Computed values

Within r2SCAN meta-GGA, an O vacancy near the interface of SiO2 on Si0.5Ge0.5(001) strained to Si (5.7 Å into the amorphous SiO2 from interface 1, total charge 0, reaction: Si-Si + H2 → Si-H + H-Si) (remark: one path at one site in one model; not checked against measurements) is found to have a saddle-point energy relative to the neutral site and H2 at infinite separation of 2.23 eV and a final-state energy relative to the isolated neutral site and gas-phase H2 of -1.17 eV.

Within RPBE, N diffusion along the Σ11 (113)[1-10] symmetric tilt grain boundary in bcc Mo (remark: the same calculation in r2SCAN missed its lab check) is found to have a solute segregation energy from the preferred site in bulk molybdenum (negative for binding) of -2.27 eV.

Within HSE06 (partly with r2SCAN force constants) + T-matrix, a Br dopant on a N site (BrN) in GaN (gallium(III) nitride) (charge state +2) (remark: not checked against measurements; the defect's scattering is probably a little low; a charged defect's resonance can depend on the cell's size) is found to have a f_res,min from the phonon scattering phase shifts, sharp or broad resonance of 2.9 THz.

An O atom (bonded to 2 Ga and 1 Zn; 3.21 Å from the defect) at interstitial H (charge +1; as a hydroxyl; nearest metals Ga at 2.3 Å, In at 2.8 Å, Ga at 3.0 Å, Zn at 3.1 Å and Ga at 3.2 Å) in a-InGaZnO (In:Ga:Zn = 1:4:1) was studied in HSE06 on r2SCAN geometries (remark: such values missed their lab check; a learned potential made the glass; includes a lasting rearrangement of the glass), where its C_Q(¹⁷O) equals 6.15 MHz.

hcp-Ru STGB (11-23)[1-100] with Sn solute (areal solute density 1/0.83 nm⁻²) was studied in DFT (PBEsol) (remark: only its sign in r2SCAN was checked against measurements), where its Rice-Wang change in work of separation per solute atom, solute at its most stable site on either fracture surface (negative if embrittling) equals -1.83 eV.

Within PBEsol ΔSCF on r2SCAN+rVV10 geometries, an Al atom (in AlHO; bonded to O, and to 3 O of the surface) of the adsorbed product of the step (O)2AlMe* + H2O → (O)2Al(OH)* + CH4 (earlier: AlMe3 monomer binds at O-H and loses Me as CH4, then the grafted group loses Me as CH4 to another O-H) on hydroxyl-terminated α-Al2O3(0001) at a bridging OH coverage of 15.3 nm⁻² (at a coverage of 0.73/nm²) (remark: its lab check passed, but had no case like this; the product may have lower forms) is found to have an Al 2p3/2 core-level shift with respect to the substrate line of 0.19 eV.

Within PBEsol + harmonic transition-state theory on rescaled r2SCAN geometries and vibrations, F migration by the interstitial mechanism in TaB2 (P6/mmm) (in the fastest direction, within the (001) plane) (remark: not checked against measurements; the real crystal is probably full of vacancies, unlike this ideal one; most of the impurity would be trapped at vacancies, so a measured diffusivity would be lower) is found to have a log10 of the diffusion coefficient in m²/s at 100 °C of -12.5, a log10 of the diffusion coefficient in m²/s at 400 °C of -10.0, a log10 of the diffusion coefficient in m²/s at 800 °C of -8.9, a diffusion activation energy Q (from the slope of the Arrhenius plot at 400 °C) of 0.41 eV and a log10 D0 (D0 in m²/s, T = 400 °C) of -6.9.

Within TASK, oxygen vacancy (V_O) close to the interface between amorphous La2O3 and amorphous SiO2 (d_int = 2.4 Å (in a-La2O3, from interface #1)) (remark: one site in one model; the glass itself may hold the carrier; the same calculation in HSE06 missed its lab check) is found to have a (0/-1) charge transition level above the a-La2O3 VBM of 3.92 eV.